Computed values

Within r2SCAN on HSE06 geometries, the N–Sc complex (N_O–Sc_Hf) in HfO2 (Pca21, No. 29) (charge +1, spin 1/2, on the O site with 3 Hf at a mean 2.10 Å, about C1 symmetry, nucleus: O with 4 Hf at 2.12 to 2.29 Å, 2.5 Å from the atom with the most spin) (remark: the electron may be partly the host's own) is found to have an oxygen-17 quadrupole coupling constant (QCC) of -1.49 MHz and a net spin within the atom's Voronoi cell of 0.017 electrons.
A substitutional Rh impurity at the Al site (Rh_Al) in corundum (Al2O3) (charge +2, spin 1, about C1 symmetry, nucleus: O with 3 Al at 1.90 to 2.08 Å and 1 Rh at 1.95 Å, 1.95 Å from the atom with the most spin) was studied in r2SCAN on HSE06 geometries, where its oxygen-17 quadrupole coupling constant (QCC) equals -4.61 MHz and its net spin within the atom's Voronoi cell equals 0.057 electrons.
The C–Si complex (C_O–Si_Zr) in monoclinic ZrO2 (P21/c, No. 14) (charge -1, spin 1/2, on the O site with 4 Zr at a mean 2.21 Å, about C1 symmetry, nucleus: O with 3 Zr at 2.04 to 2.17 Å, 3.12 Å from the atom with the most spin) was studied in r2SCAN on HSE06 geometries (remark: this charge is never the stable one), where its oxygen-17 quadrupole coupling constant (QCC) equals -0.70 MHz and its net spin within the atom's Voronoi cell equals 0.025 electrons.
Within PBEsol on HSE06 geometries, the Ge–vacancy complex (Ge_Y–V_O) in bixbyite Y2O3 (charge 0, spin 1/2, on the Y site with 6 O at a mean 2.28 Å, about C1 symmetry, nucleus: O with 4 Y at 2.21 to 2.35 Å, 3.86 Å from the atom with the most spin) (remark: this charge is never the stable one; the sign means little, as η is near 1) is found to have an oxygen-17 quadrupole coupling constant (QCC) of 0.78 MHz.